compound  space group  system  functional  remark  result
Nb3Sr4O10  I4/mmm  neutral vacancy on the O sublattice  DFT (r2SCAN)  -  net magnetic moment of the vacancy supercell relative to the pristine supercell 0.00 μ_B
Nb2Si  I4/mcm  -  r2SCAN+rVV10  -  magnetization M 0.00 μ_B/atom
Sn2GaMg6(013) slab  Immm  -  DFT (r2SCAN)  -  surface formation energy 0.61 J m-2
Mn3Nb6O11  P-3m1  (0001) surface  DFT (r2SCAN)  -  vacuum work function 3.93 eV
Li2CuSn  F-43m  (111) surface  DFT (r2SCAN)  -  surface formation energy 0.66 J m-2
Ta5Ge3B(0001) slab  P6_3/mcm  -  r2SCAN+rVV10  -  vacuum work function 3.79 eV
TiGa7Ag8O16  R-3m  -  hybrid DFT (HSE06)  -  magnetization M 0.03 μ_B/atom
Sc5AsSe4(100) slab  Immm  -  DFT (r2SCAN)  on (100), with the saddle 0.26 eV below the gas  DFT-r2SCAN reaction barrier for H2 dissociation starting from the free molecule and clean surface 0 eV